First-principles data

| Compound | Symmetry | experiment | Functional | Remark | Energy of formation [eV/atom] |
|---|---|---|---|---|---|
| SrSeO$_{4}$ (strontium selenate) | Cmcm | SrSeO4 (P21/c): formation enthalpy = -1152.7 kJ/mol (single crystal, 298.15 K, derived via ionic enthalpies, possible systematic error, solution calorimetry and solubility) | MACE-MPA-0 (machine-learned potential) | - | -1.86 |
| Zn$_{2}$HgTe$_{3}$ | I-4m2 | - | LDA | doubtful: it includes the strain energy of another functional's geometry | -0.28 |
| GaAg$_{2}$BaGe | P4/nmm | - | PBEsol+D3(BJ) | doubtful: it includes the strain energy of another functional's geometry | -0.32 |
| CuAu$_{3}$ | Pmmn | CuAu3 (phase not stated): formation enthalpy = -16.1 kJ/mol (298 K) | PET-OMat-S (machine-learned potential) | - | -0.03 |
| Hg$_{4}$CdSe$_{3}$Te$_{2}$ | Imm2 | - | r²SCAN | - | -0.31 |
| W$_{4}$Fe$_{6}$V$_{6}$Zr$_{7}$Hf | R3m | - | GGA-PBEsol | - | -0.14 |
| Cu$_{4}$ZrLi | F-43m | - | LDA | doubtful: it includes the strain energy of another functional's geometry | -0.11 |
| Ga$_{5}$HfMg$_{2}$ | I4/mmm | - | PET-OMAD-S (machine-learned potential) | - | -0.25 |
| Ni$_{7}$Pt$_{3}$ | Pmm2 | Pt0.3Ni0.7 (alloy, Fm-3m): formation enthalpy = -7.811 kJ/mol (298 K, solid solution, from solid Pt and Ni) | GGA-PBEsol | - | 0.00 |
| GaInAlTe$_{3}$ | C2/m | - | GGA-PBEsol | - | -0.25 |
| AlGa$_{3}$PN$_{2}$As | Pm | - | HSE | doubtful: it includes the strain energy of another functional's geometry | -0.46 |
| InRhZrMg | F-43m | - | HSE | doubtful: it includes the strain energy of another functional's geometry | -0.62 |
| Nb$_{2}$SnBaO$_{8}$ | C2/m | - | GGA-PBEsol | - | -2.51 |
| Zr6N2O | Pnnm | - | LDA | doubtful: it includes the strain energy of another functional's geometry | -1.71 |
| Co$_{3}$Fe | R-3m | - | HSE | doubtful: it includes the strain energy of another functional's geometry | -0.07 |
| Rh$_{3}$BSn | I4/mcm | - | HSE | doubtful: it includes the strain energy of another functional's geometry | -0.62 |